Simulation summary

reduced-density amorphous InGaZnO4 (ρ = 4.75 g cm⁻³), In atom (bonded to 4 O at 2.01 to 2.10 Å), no defects, quench #8; r2SCAN with semicore states (remark: such values missed their lab check, which had only other elements; a learned potential made the glass); ¹¹⁵In quadrupole coupling C_Q (eQV_zz/h) -129 MHz